α-quartz silica (space group P3221), vacant O site paired with Si-site P, charge 0, spin 1/2, about C1 symmetry, nucleus: O with 2 Si at 1.61 to 1.64 Å, 1.64 Å from the atom with the most spin, the lower in isotropic coupling's size of 2 such; HSE06; site-projected net spin of p character (PAW sphere) 0.009 electrons
gas-phase electron–IrCl(NH2) collision process yielding the Ir(NH2)⁺ fragment ion, a neutral Cl atom and 2 free electrons; PBE0-D3(BJ)//ωB97X-D3(BJ) (remark: not checked against measurements; a ground state's spin is unsure); thermochemical onset at 0 K 11.89 eV
elementary step Ru(CO)* + * → Ru* + CO* on Ru(0001); RPBE//rev-vdW-DF2 (remark: this method puts whole depositions too far uphill); reaction energy at infinite separation of the adsorbed species -0.22 eV
gas-phase reaction Si(iBu)Cl3 → SiHCl3 + Me2C=CH2; ωB97M-V//PBE0-D3(BJ) (remark: not checked against measurements); reaction enthalpy ΔHr at T = 298 K 128.0 kJ mol⁻¹; Gibbs free energy change of the reaction at 298 K and 1 bar 79 kJ mol⁻¹; Gibbs free energy change of the reaction at 500 K and 1 bar 43 kJ mol⁻¹; Gibbs free energy change of the reaction at 700 K and 1 bar 8 kJ mol⁻¹
monoclinic hafnium oxide (space group P21/c), Hf-site Mo, charge -1, spin 3/2, about C1 symmetry, nucleus: Hf with 7 O at 2.05 to 2.26 Å, 3.38 Å from the atom with the most spin; PBEsol on HSE06 geometries; spin-up minus spin-down electron count in the atom's Voronoi cell 0.006 electrons
net ALD reaction MoCl5 (g) + 5/6 B2H6 (g) → Mo (s) + 5/3 BCl3 (g) + 5/2 H2 (g); CCSD(T) with measured sublimation enthalpies; enthalpy of reaction at 298 K -3.39 eV
TiN(111) with a full NH adlayer extending the nitrogen sublattice, Cl atom (in Cl3Hf; bonded to Hf; accepting an H bond from N; one of 3 alike) of the adsorbed product of the step N-H* + HfCl4 → N-HfCl3* + HCl, at a coverage of 1.08/nm²; RPBE ΔSCF on r²SCAN+rVV10 geometries (remark: not checked against measurements; an idealized termination; the product may have lower forms); Cl 2p3/2 BE shift (after adding the work function of the surface without adsorbates, reference: Cl attached to Hf in HfCl4 vapor) -5.11 eV
protonolysis reaction IrF6 + HN(CH3)2 → Ir(N(CH3)2)F5 + HF in the gas phase; ωB97M-V//ωB97X-D3(BJ) (remark: this method missed its lab check on activation energies; strong spin-orbit coupling is left out); quartet-path enthalpy barrier at 298 K measured from the separated reactants 2.2 kJ mol⁻¹
wurtzite GaN in which Be replaces 6.25% of the cations and 2.08% of the N sites are left vacant for charge compensation, stress-free, Ga45Be3N47 SQS supercell, one configuration; HSE06 (remark: this method missed its lab check); theoretical band gap Eg (counting any defect levels) 2.30 eV
gas-phase reaction AlH2(OMe) → AlH2 + OMe; PBE0-D3(BJ); reactant Al-O distance to the leaving group 1.687 angstrom; total Mayer-Wiberg bond order to the leaving ligand 0.83; relaxed force constant of the dissociating bond 405 N/m; Σq_Bader over the atoms of the leaving ligand, reactant state -0.84 e; ΔE_elec for dissociation into unrelaxed fragments 477 kJ mol⁻¹
ZnO in the P63mc structure containing 8.8×10²⁰ zirconium impurities per cubic centimeter on 2.08% of the zinc lattice positions, neutral dopants in a periodic supercell, undoped r2SCAN lattice parameters, without SOC; TASK on r²SCAN geometries (remark: not checked against measurements); rigid-band EF − E_CBM of the pure host at equal electron concentration 1.400 eV; electronic density of states at EF from the undoped band structure, rigidly filled with the same number of conduction electrons 2.5e+21 per eV per cm³
gaseous GaMe2(OMe), name: methoxodimethylgallium; ωB97M-V//ωB97X-D3(BJ) (remark: not checked against measurements); vertical ionization energy 9.70 eV; adiabatic ionisation potential (AIP) 8.80 eV